* La4SeS3O4 in Cm, at 2 GPa: r2SCAN longest Se bond length in the first coordination shell 2.225 Å, relative volume variation -2.096 %